DFT (r2SCAN) predicts that Na2HfBr2I4 (C2/m, monoclinic) (remark: doubtful) has a hole effective mass (harmonic mean over directions) of 1.672 mₑ.

DFT (LDA) gives Cd3Sc3P3SeS2 (Cm) (remark: doubtful) a hole effective mass (harmonic mean over directions) of 1.691 mₑ.

DFT (LDA) gives CaIn2PbCl6 (R3) a hole effective mass (harmonic mean over directions) of 2.343 mₑ.

DFT (r2SCAN) gives MgPb2S2Se (I4/mmm, tetragonal) a hole effective mass (harmonic mean over directions) of 0.418 mₑ.

SOGGA11 gives LiAsN2 (I-42d) a hole effective mass (harmonic mean over directions) of 1.545 mₑ.

r²SCAN+D3(BJ) gives In3GaSe4 (R3m, rhombohedral) a hole effective mass (harmonic mean over directions) of 0.238 mₑ.

DFT (PBEsol) gives Cs2Be2Br5Cl (Cm) a hole effective mass (harmonic mean over directions) of 1.713 mₑ, a highest zone-center phonon frequency of the computed cell of 544.4 cm^-1 and an alloy formation enthalpy from the Cmc21 parent compounds CsBeCl3 and CsBeBr3 of 0.902 meV atom⁻¹.

vdW-DF2 gives CdPb3S2Se2 (Pmm2, orthorhombic) (remark: doubtful: the gap is so narrow that the bands may be inverted) a hole effective mass (harmonic mean over directions) of 0.172 mₑ.

HSE12 predicts that CsNaTeBr4Cl2 (C2, monoclinic) (remark: doubtful) has a hole effective mass (harmonic mean over directions) of 4.965 mₑ.

rVV10 predicts that TiZr2S6 (C2/m) has a hole effective mass (harmonic mean over directions) of 0.647 mₑ, an isotropic shear modulus μ (Hill approximation) of 24.80 GPa, an aggregate Young's modulus Y (VRH) of 61.67 GPa, a highest zone-center phonon frequency of the computed cell of 331.4 cm^-1 and a Poisson's ratio (Voigt–Reuss–Hill average) of 0.243.

DFT (PBEsol) gives SrPb5Se6 (C2/m, monoclinic) (remark: doubtful) a hole effective mass (harmonic mean over directions) of 0.323 mₑ.

DFT (r2SCAN) gives HgMn3S2Te2 (Cm, monoclinic) a hole effective mass (harmonic mean over directions) of 0.339 mₑ and a largest on-site spin moment of 4.404 μ_B.

DFT (PBEsol) gives PbHgSSe (P3m1, trigonal) a hole effective mass (harmonic mean over directions) of 0.547 mₑ, an isotropic shear modulus μ (Hill approximation) of 14.99 GPa, an aggregate Young's modulus Y (VRH) of 40.81 GPa, an elastic stiffness c11 of 74.62 GPa and an elastic stiffness c12 of 33.98 GPa.

DFT (PBEsol) predicts that Ag2Ga2SeSTe2 (P1, triclinic) has a hole effective mass (harmonic mean over directions) of 0.124 mₑ, an isotropic shear modulus μ (Hill approximation) of 18.82 GPa, an aggregate Young's modulus Y (VRH) of 50.74 GPa, a Poisson's ratio (Voigt–Reuss–Hill average) of 0.348 and a longitudinal wave speed c_L in a polycrystal of 3.740 km/s.

HLE16 gives Sc2GaAlN4 (P4/mmm, tetragonal) a hole effective mass (harmonic mean over directions) of 0.312 mₑ.

DFT (PBEsol) predicts that BaSr3S4 (P4/mmm) has a hole effective mass (harmonic mean over directions) of 0.515 mₑ, an isotropic shear modulus μ (Hill approximation) of 31.48 GPa, an aggregate Young's modulus Y (VRH) of 78.33 GPa, an elastic stiffness c11 of 90.35 GPa and an elastic stiffness c12 of 44.30 GPa.

r²SCAN+D3(BJ) gives Ba3Sr3Se2Te4 (C2, monoclinic) a hole effective mass (harmonic mean over directions) of 0.441 mₑ.

DFT (PBEsol) predicts that Zn3Se2Te (Imm2, orthorhombic) has a hole effective mass (harmonic mean over directions) of 0.203 mₑ, an isotropic shear modulus μ (Hill approximation) of 27.03 GPa, an aggregate Young's modulus Y (VRH) of 70.43 GPa, a Poisson's ratio (Voigt–Reuss–Hill average) of 0.303 and a longitudinal wave speed c_L in a polycrystal of 4.163 km/s.

LMBJ predicts that InGaAlAs3 (Imm2, orthorhombic) has a hole effective mass (harmonic mean over directions) of 0.209 mₑ.

DFT (r2SCAN) predicts that BaMg3SnN4 (Cm) (remark: doubtful) has a hole effective mass (harmonic mean over directions) of 1.070 mₑ.

r²SCAN+D4 predicts that CsCd2GaSe4 (I-42m, tetragonal) (remark: doubtful) has a hole effective mass (harmonic mean over directions) of 0.378 mₑ.

rMGGAC predicts that InGaGe2O7 (Imma, orthorhombic) (remark: doubtful: the run may have ended in a false, metastable or unconverged electronic or spin state) has a hole effective mass (harmonic mean over directions) of 1.772 mₑ.

HISS gives Cd4MgSe4Te (Imm2, orthorhombic) (remark: doubtful) a hole effective mass (harmonic mean over directions) of 0.386 mₑ.

r²SCAN-L gives Ga2GeTe (I-42d) a hole effective mass (harmonic mean over directions) of 0.081 mₑ.

DFT (r2SCAN) gives Li2PbGeTe2SSe (Cm, monoclinic) (remark: doubtful) a hole effective mass (harmonic mean over directions) of 0.549 mₑ.

DFT (r2SCAN) gives Tl2CdGeS4 (I-42m) a hole effective mass (harmonic mean over directions) of 0.789 mₑ.

AM05+U gives MgMnCu4Si2S8 (Pm, monoclinic) (remark: doubtful) a hole effective mass (harmonic mean over directions) of 0.723 mₑ.

MS1 gives La2TaNbS8 (C2, monoclinic) a hole effective mass (harmonic mean over directions) of 0.495 mₑ.

DFT (PBEsol) predicts that SrLi2SiTe4 (I222, orthorhombic) has a hole effective mass (harmonic mean over directions) of 0.416 mₑ, an isotropic shear modulus μ (Hill approximation) of 14.07 GPa, an aggregate Young's modulus Y (VRH) of 36.36 GPa, a Poisson's ratio (Voigt–Reuss–Hill average) of 0.292 and a longitudinal wave speed c_L in a polycrystal of 3.230 km/s.

DFT (r2SCAN) gives LuNbS4 (P2/c, monoclinic) a hole effective mass (harmonic mean over directions) of 0.460 mₑ.

hybrid DFT (HSE06) predicts that In2Ga3Sb2As3 (Imm2, orthorhombic) (remark: doubtful: the gap is so narrow that the bands may be inverted) has a hole effective mass (harmonic mean over directions) of 0.057 mₑ.

optB88-vdW gives BeZnTe2 (Pmc2_1, orthorhombic) a hole effective mass (harmonic mean over directions) of 0.323 mₑ.